DFT-PBEsol run on Li2TiSiO5 in P4/nmm finished: D_calc = 3.11 g/cm³
r²SCAN+rVV10 run on monoclinic K2BiBr6 in P21/c finished: D_calc = 4.23 g/cm³, energy relative to the most stable decomposition products = 64 meV per atom, cohesive energy of the solid = 2.70 eV atom⁻¹
DFT (r2SCAN) run on tetragonal CaMnN in P42/mmc finished: D_calc = 3.74 g/cm³, energy relative to the most stable decomposition products = 12 meV per atom, cohesive energy of the solid = 4.17 eV atom⁻¹, D(EF) = 0.13 per eV per atom
r²SCAN+rVV10 run on CaCu2S2 in Pnnm finished: D_calc = 4.33 g/cm³, energy relative to the most stable decomposition products = 56 meV per atom, cohesive energy of the solid = 4.40 eV atom⁻¹
DFT (r2SCAN) run on CaMg4ZnP4 in P3m1 finished: D_calc = 2.75 g/cm³, energy relative to the most stable decomposition products = 16 meV per atom, cohesive energy of the solid = 3.29 eV atom⁻¹
r²SCAN+rVV10 run on orthorhombic AgCa2YSe4 in Cmmm finished: D_calc = 4.95 g/cm³, energy relative to the most stable decomposition products = 22 meV per atom, cohesive energy of the solid = 4.71 eV atom⁻¹
r²SCAN+D4 run on rhombohedral BiSbTe2Se in R-3m finished: D_calc = 6.88 g/cm³, energy relative to the most stable decomposition products = 27 meV per atom
DFT (r2SCAN) run on tetragonal CaMg3SiN4 in I41/a finished: D_calc = 3.02 g/cm³, energy relative to the most stable decomposition products = -31 meV per atom, cohesive energy of the solid = 4.65 eV atom⁻¹